Nb2Sn2O7 pyrochlore; DFT (r2SCAN); average volume of tin atoms by Bader partitioning: 18.4 Å³; average volume of niobium atoms by Bader partitioning: 9.1 Å³; average volume of oxygen atoms by Bader partitioning: 13.5 Å³